{"compound": "TaNaF6", "space_group": "Fm-3m, no. 225", "method": "PET-MAD-S 1.6 (machine-learned potential)", "shear modulus (Hill average) [GPa]": 8.23, "Young's modulus (Hill average) [GPa]": 22.33, "elastic constant C11 [GPa]": 69.14, "elastic constant C12 [GPa]": 4.60, "elastic constant C44 [GPa]": 1.60, "Poisson's ratio (Hill average)": 0.357}
{"compound": "Sr2TlInCl2Br4", "space_group": "Pm", "method": "PET-OMAD-S (machine-learned potential)", "shear modulus (Hill average) [GPa]": 6.35, "Young's modulus (Hill average) [GPa]": 16.72, "highest zone-centre vibration of the computed cell [cm⁻¹]": 183.1, "energy of mixing from SrInClBr2 and SrTlClBr2 in the P21/m structure [meV/atom]": -0.063, "Poisson's ratio (Hill average)": 0.318, "longitudinal speed of sound in a polycrystal [km/s]": 2.311}
{"compound": "B3Al2P4As", "space_group": "R3m, no. 160", "method": "PET-MAD-S 1.6 (machine-learned potential)", "shear modulus (Hill average) [GPa]": 72.97, "Young's modulus (Hill average) [GPa]": 178.7, "elastic constant C11 [GPa]": 193.0, "elastic constant C12 [GPa]": 30.06, "elastic constant C13 [GPa]": 68.30, "elastic constant C33 [GPa]": 286.8}
{"compound": "Ca6SeSTe4", "space_group": "C2/m, no. 12", "method": "PET-MAD-S 1.6 (machine-learned potential)", "shear modulus (Hill average) [GPa]": 27.45, "Young's modulus (Hill average) [GPa]": 68.11, "Poisson's ratio (Hill average)": 0.241, "longitudinal speed of sound in a polycrystal [km/s]": 4.476, "transverse speed of sound in a polycrystal [km/s]": 2.616, "elastic Debye temperature [K]": 278.8}
{"compound": "ZnNiLaSi", "space_group": "R3m, no. 160", "method": "PET-OMat-S (machine-learned potential)", "shear modulus (Hill average) [GPa]": 32.51, "Young's modulus (Hill average) [GPa]": 86.00, "elastic constant C11 [GPa]": 149.6, "elastic constant C12 [GPa]": 69.32, "elastic constant C13 [GPa]": 55.99, "elastic constant C33 [GPa]": 92.99}
{"compound": "NiCuSb", "space_group": "F-43m, no. 216", "method": "MACE-MPA-0 (machine-learned potential)", "shear modulus (Hill average) [GPa]": 27.78, "Young's modulus (Hill average) [GPa]": 75.88, "elastic constant C11 [GPa]": 123.8, "elastic constant C12 [GPa]": 79.19, "elastic constant C44 [GPa]": 32.20, "Poisson's ratio (Hill average)": 0.365}
{"compound": "CoBaAsO6", "space_group": "P312, no. 149", "method": "SOGGA", "shear modulus (Hill average) [GPa]": 44.92, "Young's modulus (Hill average) [GPa]": 118.6, "elastic constant C11 [GPa]": 218.0, "elastic constant C12 [GPa]": 101.7, "elastic constant C13 [GPa]": 64.00, "elastic constant C33 [GPa]": 137.7}
{"compound": "Cd7Se5Te2", "space_group": "R-3m, no. 166", "method": "PET-MAD-S 1.6 (machine-learned potential)", "shear modulus (Hill average) [GPa]": 28.36, "Young's modulus (Hill average) [GPa]": 73.37, "elastic constant C11 [GPa]": 95.13, "elastic constant C12 [GPa]": 40.20, "elastic constant C13 [GPa]": 42.09, "elastic constant C33 [GPa]": 94.40}